{"compound": "the reaction AlH3(N(CH3)3)* → AlH2(N(CH3)3)* + H* on Al/Sc-terminated Al3Sc(111) precovered with 3.4 N(CH3)2 per nm²", "system": "1.16 nm² cell", "method": "harmonic transition-state theory on r2SCAN+rVV10//rev-vdW-DF2", "remark": "the same calculation in rev-vdW-DF2 missed its lab check on clean surfaces' barriers; the layer rearranges into a higher form than its reference, and a lower one may exist; an adsorbed state may be short-lived; may be too fast, as any rise to the separated fragments isn't counted", "log10 k_fwd (s⁻¹) at 200 °C": 12.5, "log10 k_fwd (s⁻¹) at 300 °C": 12.6, "log10 k_fwd (s⁻¹) at 400 °C": 12.7}
{"compound": "polar orthorhombic (Pca21) HfO2 with Er on 6.25% of the cation sites and compensating vacancies on 1.56% of the O sites", "system": "clamped to the polar phase's (111) plane at 0% biaxial strain, in its own lowest orientation, one quasi-random Hf30Er2O63 cell", "method": "HSE06 on r2SCAN+rVV10 geometries", "remark": "not checked against measurements", "energy difference from the polar Pca2_1 film, E − E_film(Pca2_1) [meV per formula unit]": 0.0}